Calculated properties

DFT (r2SCAN) predicts that Cu2O3S (space group P21/c) (-0.8% (010) biaxial strain) has an average electron effective mass of 1.89 m_e.
hybrid DFT (HSE06) gives Co2CuZr2 (space group C2/c) a formation energy per atom of 0.04 eV/atom.
DFT (PBEsol) predicts that Ba2CaNbS6 (space group C2/m) (at 2 GPa) has an atomic volume of 23.8 Å³ per atom.
DFT (PBEsol) predicts that Cr5Mn (space group Cmmm) has an atomic volume of 11.0 Å³ per atom.
SevenNet-l3i5 (machine-learned potential) predicts that Cd3Te7Zn4 (space group Cm) has a formation energy per atom of -0.47 eV/atom.
EAM (force field) predicts that TaMo6 (space group R-3m) (remark: without LO-TO splitting) has a highest Γ-point phonon frequency of 248 1/cm.
DFT (r2SCAN) gives BaTi2O5 (space group Pnma) (+0.75% biaxial strain in the (100) plane) an average electron effective mass of 2.16 m_e.
hybrid DFT (HSE06) predicts that AuBi (space group P63/mmc) has a formation energy per atom of -0.02 eV/atom.
PET-OMat-S (machine-learned potential) predicts that a sheet of SnZrS2Se2 (on the lattice of SnGeS2Se2) has a softest optical mode frequency at q = 0 (negative if unstable) of -42.61 1/cm.
PET-OMat-S (machine-learned potential) gives Cr8N (space group P42/mnm) an atomic volume of 11.0 Å³ per atom.
v2-sregTM predicts that Te2V (space group Pnnm) (remark: not the ground state) has a net spin moment of 0.00 μB/atom.
rVV10 predicts that C5H4N2O3S2 (space group P-1) (P = 2 GPa) (remark: doubtful: the cell isn't fully relaxed) has a mh* (harmonic average over directions) of 1.631 m_e.
DFT (PBEsol) gives Co2MnGa (space group P4/mmm) (started as P4/mmm (form 2)) an atomic volume of 11.2 Å³ per atom.
DFT (PBEsol) gives MgP2Pb (space group I-42d) a strong-absorption onset (α = 10 μm⁻¹) of 1.314 eV, a reflectance R at λ = 589 nm of 35.73 %, an index of refraction at 589 nm of 3.251, a k (589 nm) of 1.471, an index of refraction at 193 nm of 1.361 and a k (193 nm) of 2.343.
hybrid DFT (HSE06) predicts that C4F4N4SSe3Sn4 (space group Pm) (+0.75% (001) biaxial strain) has a computed energy gap of 3.30 eV.
DFT (r2SCAN) gives Fe5MnPd4 (space group Cmmm) an electronic DOS in a window of about ±0.2 eV centered on the Fermi energy of 0.585 states/eV per atom, a degree of spin polarisation around EF of -57.34 % and a largest local spin magnetic moment μ_spin of 3.747 Bohr magnetons.